Simulation summary

SevenNet-0 (machine-learned potential) gives a neutral aluminum-on-samarium antisite defect in Al₂Zn₂Sm (No. 139) (25 atoms per supercell, pure elements as reference) (remark: not the ground state) an E_f of 2.8 eV. HSE06+D3(BJ) gives a neutral zirconium-on-rhenium antisite defect in ReZrSe₄ (No. 2) (36 atoms per supercell, pure elements as reference) (remark: doubtful: it includes the strain energy of another functional's geometry) an E_f of -3.8 eV. DFT (r2SCAN) gives a neutral missing silicon atom (next to 3 Ru and 6 Zr) in RuZrSi (No. 9) (36 atoms per supercell, pure elements as reference) an E_f of 3.9 eV. SevenNet-0 (machine-learned potential) gives a neutral S interstitial in BiSF (P63mc) (24-atom cell, from the pure elements) (remark: doubtful: the cells may differ in a second way, such as a distortion that only some of them made, so their differences needn't come from the stated change) an E_f of 0.9 eV. DFT (PBEsol) predicts that a neutral Na vacancy in Na2NiH4 (I4/mmm) (35-atom cell, from the pure elements) has an E_f of 1.0 eV. PBEsol+D3(BJ) predicts that a neutral indium interstitial in GaInZnSe₃Te (No. 1) (35 atoms per supercell, pure elements as reference) (remark: doubtful: it includes the strain energy of another functional's geometry) has an E_f of 1.5 eV. hybrid DFT (HSE06) gives a neutral missing vanadium atom in K₂H₂VOF₅ (No. 15) (44 atoms per supercell, pure elements as reference) (remark: doubtful: two programs disagree under PBEsol) an E_f of 8.3 eV. DFT (r2SCAN) predicts that a neutral missing molybdenum atom (next to 12 Al) in Al₉CuMo₂ (No. 149) (36 atoms per supercell, pure elements as reference) has an E_f of 3.1 eV. hybrid DFT (HSE06) predicts that a neutral missing yttrium atom in Ni₅YB₂ (No. 71) (32 atoms per supercell, pure elements as reference) (remark: doubtful: it includes the strain energy of another functional's geometry) has an E_f of 4.8 eV. hybrid DFT (HSE06) predicts that a neutral missing molybdenum atom (site 3 of 5) in Mo₇TaN₈ (No. 8) (32 atoms per supercell, pure elements as reference) (remark: doubtful: it includes the strain energy of another functional's geometry) has an E_f of 1.7 eV. DFT-LDA gives a neutral missing calcium atom in AlZnCuCa (No. 160) (32 atoms per supercell, pure elements as reference) (remark: doubtful: it includes the strain energy of another functional's geometry) an E_f of 3.1 eV. r2SCAN+rVV10 predicts that a neutral missing antimony atom (site 2 of 2) in Al₃InAs₂Sb₂ (No. 160) (32 atoms per supercell, pure elements as reference) has an E_f of 3.8 eV. DFT (PBEsol) gives a neutral missing aluminum atom in AlRuSr₂O₆ (No. 225) (40 atoms per supercell, pure elements as reference) (remark: not the ground state; doubtful) an E_f of 8.4 eV. PET-OMat-S (machine-learned potential) predicts that a neutral Au-on-Ga antisite (8-fold site) in LaAu4Ga3 (P4/mmm) (32-atom cell, from the pure elements) has an E_f of 0.7 eV. DFT-LDA predicts that a neutral missing aluminum atom in AlGaSc₂N₄ (No. 82) (32 atoms per supercell, pure elements as reference) (remark: doubtful: it includes the strain energy of another functional's geometry) has an E_f of 9.6 eV. DFT (PBEsol) predicts that a neutral missing arsenic atom (site 3 of 3) in Ga₃In₃N₂As₄ (No. 8) (36 atoms per supercell, pure elements as reference) has an E_f of 2.6 eV. r2SCAN+rVV10 predicts that a neutral oxygen interstitial in Sc₂TeS (No. 194) (32 atoms per supercell, pure elements as reference) has an E_f of -3.1 eV. DFT (r2SCAN) predicts that a neutral Te-on-Se antisite in Cd3Se2Te (I-4m2) (30-atom cell, from the pure elements) has an E_f of 0.4 eV. optB88-vdW gives a neutral platinum interstitial in Pt₃S₂Se₂Te₂ (No. 12) (27 atoms per supercell, pure elements as reference) (remark: doubtful: it includes the strain energy of another functional's geometry) an E_f of 1.7 eV. DFT (PBEsol) gives a neutral missing carbon atom in GaHf₄C₂Se (No. 187) (32 atoms per supercell, pure elements as reference) an E_f of 3.4 eV. hybrid DFT (HSE06) predicts that a neutral titanium interstitial in ZnTi₂O (No. 11) (32 atoms per supercell, pure elements as reference) (remark: doubtful: it includes the strain energy of another functional's geometry) has an E_f of 1.9 eV. mBEEF predicts that a neutral lithium interstitial in Pb₂SrO₂Cl₂ (No. 12) (28 atoms per supercell, pure elements as reference) (remark: doubtful: it includes the strain energy of another functional's geometry) has an E_f of -0.2 eV. DFT (PBEsol) gives a neutral hafnium-on-cobalt antisite defect (10-fold site) in SnCoHf (No. 190) (36 atoms per supercell, pure elements as reference) an E_f of 3.3 eV. hybrid DFT (HSE06) predicts that a neutral Li interstitial in ZnCrPO5 (P-1) (32-atom cell, from the pure elements) (remark: doubtful: it includes the strain energy of another functional's geometry) has an E_f of -0.8 eV.